Computed values

CdPbPAs (I212121) | PBEsol+D3(BJ) | volume per atom: 28 Å³ per atom
Sc2BiSbSe2 (P4mm) | PET-OMat-S (machine-learned potential) | highest zone-center phonon frequency of the computed cell: 224.0 cm-1 | mixing energy relative to ScSbSe and ScBiSe in the P4/nmm structure: 0.315 meV per atom